Calculations on an O atom (bonded to 1 In, 1 Ga and 1 Zn; 2.97 Å from the defect) at an O vacancy (charge +2; the missing O was bonded to 2 In and 1 Ga; nearest metals Ga at 1.7 Å, In at 2.5 Å, In at 2.7 Å, Zn at 3.1 Å and In at 3.4 Å) in a-InGaZnO4 at a low density of 4.75 g/cm³ with HSE06 on r²SCAN geometries (remark: such values missed their lab check; a learned potential made the glass) yield a quadrupole coupling C_Q of ¹⁷O of 4.81 MHz.